Calculated properties

We ran r2SCAN+rVV10 on Ba2InGaN (space group P2_1/m) and found that its unscreened plasma energy of free electrons is 3.13 eV, its least unscreened plasma energy over polarisations is 0.83 eV, its lowest plasmon is 9.73 eV, its sunlight absorbed by an opaque piece is 60 %, its daylight through a 10 nm film is 47 % and its width of hyperbolic range is 0.84 eV.

When Zr2PtZn (space group P4/mmm) is calculated with r²SCAN, the nearest neighbours (Zr–Pt) is 2.88 Å and the nearest neighbours (Zr–Zn) is 2.89 Å.

When MgInF3 (space group C2/m) is calculated with HSE06, the computed least direct gap is 3.23 eV and the computed band gap with spin-orbit coupling is 2.87 eV.

We ran r2SCAN+rVV10 on C16H14CaO8 (space group C2/c) and found that its electrons per atom (filled shells, H 1s) is 0.6, its band centre from the valence band top (filled shells, H 1s) is -5.66 eV, its electrons per atom (filled shells, C 2p) is 2.7, its band centre from the valence band top (filled shells, C 2p) is -4.56 eV, its electrons per atom (filled shells, O 2p) is 4.8 and its band centre from the valence band top (filled shells, O 2p) is -3.02 eV.

We ran r2SCAN+rVV10 on C11H8N2 (space group Fdd2) and found that its electron mass (along c) is 3.7 m_e, its electron mass (along b) is 16 m_e and its electron mass (along a) is 27 m_e.

We ran r²SCAN on RhPd2Ag (space group R-3m) and found that its mean spins with what they induce (Rh) is 1.23 μB and its mean spins with what they induce (Pd) is 0.31 μB.

When Li5TcO6 (space group C2/m) is calculated with r²SCAN, the mean electron effective mass is 1.80 electron masses.

When Cs2SnI5Br (space group I4mm) is calculated with r2SCAN+rVV10, the electron mass (in the ab plane) is 0.24 m_e and the electron mass (along c) is 0.27 m_e.

When V2Se3 (space group P-1) is calculated with r²SCAN, the bulk modulus is 67 GPa.

We ran r2SCAN+rVV10 on Ba4AsO (space group Cm) and found that its bulk modulus is 14 GPa.

We ran r²SCAN on NiPdCu3 (space group P-1) and found that its nearest neighbours (Ni–Ni) is 2.41 Å, its nearest neighbours (Cu–Cu) is 2.47 Å, its nearest neighbours (Ni–Cu) is 2.48 Å and its nearest neighbours (Pd–Cu) is 2.55 Å.

We ran r²SCAN on LaY2Rh2 (space group Cmcm) and found that its absorption of a small sphere in water (400 to 700 nm) is 14 μm²/μm³ and its absorption of a small sphere in water (700 to 1350 nm) is 5.9 μm²/μm³.

We ran r2SCAN+rVV10 on Ba2IBrF2 (space group P4mm) and found that its mean electron effective mass is 0.49 electron masses.

When NH4CdPO4·H2O (space group Pnma) is calculated with r2SCAN+rVV10, the mean electron effective mass is 0.51 electron masses.

When Hf4FeNi (space group I422) is calculated with r²SCAN, the states at Fermi level with spin-orbit coupling is 0.96 per eV per atom and the cohesive energy with spin-orbit coupling is 5.71 eV/atom.

We ran HSE06 on CaCrP2O7 (space group P-1) and found that its sizes of the largest moments within atomic spheres (Cr) is 3.13 μB.

When Yb2MgSi2 (space group P4/mbm) is calculated with r²SCAN, the wavelength (dip in reflectance) is 600 nm and the reflectance (dip in reflectance) is 39 %.

When BaLa4Co5O15 (space group P-1) is calculated with r2SCAN+U shifted to the HSE06 gap, the refractive index at 589 nm (at 29° from a) is 3.01, the refractive index at 589 nm (at 24° from c) is 3.14 and the refractive index at 589 nm (at 40° from b) is 3.66.

When RaSr4Se5 (space group C2/m) is calculated with r2SCAN+rVV10, the formation energy is -2.34 eV per atom.

When Pd9Cu2Sn (space group P4/mmm) is calculated with r²SCAN, the resistivity times mean free path along worst axis is 19.2 ×10⁻¹⁶ Ω m².

When YH2Br (space group R-3m) is calculated with r2SCAN+rVV10, the computed band gap is 1.97 eV.

We ran r²SCAN on MnFe2 (space group C2/m) and found that its log moment slope with log volume is 0.86 and its hydrostatic bulk modulus is 117 GPa.

When Bi2O2Te (bismuth oxytelluride) (space group I4/mmm) is calculated with r²SCAN, the field gradient Vzz (Bi) is -11.4 ×10²¹ V/m², the field gradient's asymmetry (Bi) is 0.00, the quadrupole coupling size (Bi) is 116 MHz, the highest NQR line (Bi) is 19.4 MHz, the field gradient Vzz (O) is -0.93 ×10²¹ V/m² and the field gradient's asymmetry (O) is 0.00.

We ran r2SCAN+rVV10 on tetragonal rubidium hexaiodotellurate(IV) and found that its computed least direct gap with spin-orbit coupling is 1.63 eV.

When V5Ni4Pd (space group P4/mmm) is calculated with r²SCAN, the largest spin moment within a sphere is 0.69 μB.

When Ca12P5N2 (space group C2/m) is calculated with r2SCAN+rVV10, the field gradient Vzz (N) is -0.92 ×10²¹ V/m², the field gradient's asymmetry (N) is 0.56, the quadrupole coupling size (N) is 0.457 MHz and the highest NQR line (N) is 0.407 MHz.

When K2Ni3F8 (space group C2/m) is calculated with r2SCAN+U, the formation energy is -2.53 eV per atom.

When PbCdMnF6 (space group P-31c) is calculated with r2SCAN+U, the net magnetic moment is 0.56 μB per atom.

When RaFe2AmO5 (space group P4/nmm) is calculated with r2SCAN+U, the computed least direct gap is 0.75 eV and the computed band gap with spin-orbit coupling is 0.09 eV.

When Na2CaPbO4 (space group P2/m) is calculated with r²SCAN, the field gradient Vzz (Ca) is 2.69 ×10²¹ V/m², the field gradient's asymmetry (Ca) is 0.46, the quadrupole coupling size (Ca) is 2.66 MHz, the highest NQR line (Ca) is 0.557 MHz, the field gradient Vzz (Pb) is -27.2 ×10²¹ V/m² and the field gradient's asymmetry (Pb) is 0.44.

When RbNbOI4 (space group C2) is calculated with HSE06, the computed least direct gap is 1.62 eV, the computed band gap with spin-orbit coupling is 1.44 eV and the computed least direct gap with spin-orbit coupling is 1.44 eV.

When BaScTe2 (space group R-3m) is calculated with r2SCAN+rVV10, the elastic constant (C11) is 78.6 GPa, the elastic constant (C12) is 23.4 GPa, the elastic constant (C13) is 38.6 GPa, the elastic constant (C33) is 80.5 GPa, the elastic constant (C44) is 42.2 GPa and the elastic constant (C14) is 16.8 GPa.